DFT results

[r2SCAN meta-GGA] WRhPt in Imm2: formation energy per atom = -0.31 eV per atom
[r2SCAN+rVV10] C4H8N2O3 in P21/c: formation energy per atom = -0.55 eV per atom
[r2SCAN meta-GGA] YCu2Ga in P63/mmc: formation energy per atom = -0.40 eV per atom
[r2SCAN meta-GGA] LaCuAg in C2/m: formation energy per atom = -0.23 eV per atom
[r2SCAN meta-GGA] Ba3Rh2Al3 in Pnma: formation energy per atom = -0.41 eV per atom
[r2SCAN meta-GGA] Ca3Cu2Sn4 in C2/m: formation energy per atom = -0.51 eV per atom
[r2SCAN+rVV10] RbNdHgTe3 in Cmcm: formation energy per atom = -1.18 eV per atom
[r2SCAN meta-GGA] Ca6Pd5Cu in Immm: formation energy per atom = -0.56 eV per atom